Calculated properties

crystal; space group; method; remark; highest Γ-point phonon frequency [cm⁻¹]
Rb5CuBiAs; R3m; SevenNet-l3i5 (machine-learned potential); without LO-TO splitting; 184